First-principles data

1. Mn3Cu4Ge2 (P-62m): HSE06 (remark: doubtful: it includes the strain energy of another functional's geometry) formation energy per atom -0.03 eV atom⁻¹
2. YPd2Si (P6_3/mmc, no. 194): SCAN+rVV10 (remark: doubtful: it includes the strain energy of another functional's geometry) formation energy per atom -0.98 eV atom⁻¹
3. SrGaSiH (P3m1, no. 156): PET-MAD-S 1.6 (machine-learned potential) formation energy per atom -0.51 eV atom⁻¹
4. Rh3NiGa2 (P4/mmm, no. 123): PET-OMat-S (machine-learned potential) formation energy per atom -0.42 eV atom⁻¹
5. NbIr4Al5 (P4/mmm, no. 123): MS-B86bl (remark: doubtful: it includes the strain energy of another functional's geometry) formation energy per atom -0.86 eV atom⁻¹
6. HfMnIrRh (F-43m, no. 216): HSE06 (remark: doubtful: it includes the strain energy of another functional's geometry) formation energy per atom -0.96 eV atom⁻¹
7. Sr4SiGe3F4 (Pm, no. 6): PET-MAD-S 1.6+D3(BJ) (machine-learned potential) formation energy per atom -2.40 eV atom⁻¹
8. Y5AgSe3S (Cm, no. 8): r2SCAN formation energy per atom -1.73 eV atom⁻¹